Simulation summary

NbMoSeTe3 (P3m1), +1.5% biaxial strain in the (0001) plane by optB86b-vdW => density of states within about 0.2 eV of the Fermi level 0.616 states/eV per atom
Y2ZrP3 (I4/mmm) by HSE06 hybrid DFT => density of states within about 0.2 eV of the Fermi level 0.228 states/eV per atom, shear modulus (Hill average) 75.08 GPa, Young's modulus (Hill average) 182.7 GPa, elastic constant C11 200.0 GPa, elastic constant C12 90.48 GPa, elastic constant C13 30.93 GPa
C49 Ge₂Hf, biaxial ε∥ = +1.5%, (001) plane by HISS => density of states within about 0.2 eV of the Fermi level 0.237 states/eV per atom, energy relative to the unstrained cell 5.703 meV/atom, mean in-plane stress, positive in tension 3.481 GPa
Y-Cu-Sn compound Y₂CuSn (#123) by r2SCAN meta-GGA => density of states within about 0.2 eV of the Fermi level 0.832 states/eV per atom, mean Fermi velocity 3.074 10⁵ m/s, Drude plasma energy (mean over directions) 3.614 eV, Drude plasma energy (in the basal plane) 3.669 eV, Drude plasma energy (along c) 3.502 eV, resistivity times mean free path, ρλ (mean over directions) 15.51 10⁻¹⁶ Ω m²
Ni-Co-Pd compound Ni₂Co₃Pd (#187), under biaxial strain of -1.5% in the (112̄0) plane, other dimensions fixed by DFT (PBEsol) => density of states within about 0.2 eV of the Fermi level 1.006 states/eV per atom, spin polarisation near the Fermi level -68.29 %, largest spin moment on one atom 1.785 μB, energy relative to the unstrained cell 8.745 meV/atom, mean in-plane stress, positive in tension -8.638 GPa
Al₂B₃N₄Sb (#44) by TPSS => density of states within about 0.2 eV of the Fermi level 0.116 states/eV per atom
Ag-In compound AgIn₂ (#129) by vdW-DF-C09 => density of states within about 0.2 eV of the Fermi level 0.347 states/eV per atom
AlAsGaN (#160), at the lattice parameters of GaAlNP by r2SCAN+SOC => density of states within about 0.2 eV of the Fermi level 0.091 states/eV per atom
gallium phosphide (GaP₃) (#166) by optPBE-vdW => density of states within about 0.2 eV of the Fermi level 0.159 states/eV per atom
Sc-Pt-Ag compound Sc₂PtAg (#123) by SOGGA (remark: doubtful) => density of states within about 0.2 eV of the Fermi level 0.717 states/eV per atom, mean Fermi velocity 5.115 10⁵ m/s
CrRh2 (Immm), on the lattice of MoRh2 by r2SCAN+rVV10 (remark: doubtful) => density of states within about 0.2 eV of the Fermi level 1.013 states/eV per atom, mean Fermi velocity 3.699 10⁵ m/s, spin polarisation near the Fermi level 21.43 %, largest spin moment on one atom 3.115 μB
W-Pt-Ag compound WPtAg (#129), biaxial ε∥ = +2.4%, (001) plane by HSE06 hybrid DFT => density of states within about 0.2 eV of the Fermi level 0.339 states/eV per atom, energy relative to the unstrained cell 18.96 meV/atom, mean in-plane stress, positive in tension 7.926 GPa
gold fluoride (AuF) (#139) by HSE06 hybrid DFT => density of states within about 0.2 eV of the Fermi level 0.763 states/eV per atom, mean Fermi velocity 1.731 10⁵ m/s
Sr-Ca-Ga compound SrCa₂Ga₄ (#71), biaxial ε∥ = +2.4%, (001) plane by r2SCAN meta-GGA => density of states within about 0.2 eV of the Fermi level 0.548 states/eV per atom, energy relative to the unstrained cell 7.695 meV/atom, mean in-plane stress, positive in tension 1.714 GPa
Mo-Ir-Cu-Al compound Mo₃IrCuAl₃ (#156) by BLYP (remark: doubtful: the average over energy may be far from the value at the Fermi level itself, and can even change the other way) => density of states within about 0.2 eV of the Fermi level 0.594 states/eV per atom
GeInTe₂ (#166), biaxial ε∥ = +1.5%, (0001) plane by r2SCAN meta-GGA => density of states within about 0.2 eV of the Fermi level 0.407 states/eV per atom, mean Fermi velocity 7.582 10⁵ m/s, Drude plasma energy (mean over directions) 5.118 eV, Drude plasma energy (in the basal plane) 4.999 eV, Drude plasma energy (along c) 5.348 eV, resistivity times mean free path, ρλ (mean over directions) 16.20 10⁻¹⁶ Ω m²